As₂Ga₂PSb in Imm2
functional: MS2
remark: doubtful: it includes the strain energy of another functional's geometry
E_f: 0.0 eV/atom

Li2SbNbO6 in P4/m
functional: PBE
remark: doubtful: it includes the strain energy of another functional's geometry
E_f: -1.9 eV/atom

Ge₃N₄ (trigermanium tetranitride) in I4̄3d
functional: revTPSS
remark: doubtful: it includes the strain energy of another functional's geometry
E_f: 0.0 eV/atom
expt.: Ge3N4 (phase not stated): formation enthalpy = -61.9 kJ/mol, or -0.0917 eV/atom (298 K)

CoNiAl2 in P3m1
functional: MACE-MPA-0 (machine-learned potential)
E_f: -0.1 eV/atom

HfNb₂NiO₈ in P2
functional: PBE+U
E_f: -3.0 eV/atom

Ni₂P₂S₃Se₃ in R3
functional: r²SCAN+rVV10
E_f: -0.4 eV/atom

HfO₈Ti₃ in C222
functional: PBEsol
E_f: -3.3 eV/atom

NaLaSn2O6 in I-42m
functional: r2SCAN
remark: doubtful: it includes the strain energy of another functional's geometry
E_f: -2.4 eV/atom

CdMn₄O₈Zn in F222
functional: PBEsol
E_f: -1.6 eV/atom

NbTeF2 in P4/mmm
functional: PBE
remark: doubtful: it includes the strain energy of another functional's geometry
E_f: -1.8 eV/atom

AgAu₃O₈ in Amm2
functional: SevenNet-0 (machine-learned potential)
remark: doubtful: it includes the strain energy of another functional's geometry
E_f: 0.3 eV/atom

S₃SeW₂ in Pm
functional: PBE
remark: doubtful: it includes the strain energy of another functional's geometry
E_f: -0.8 eV/atom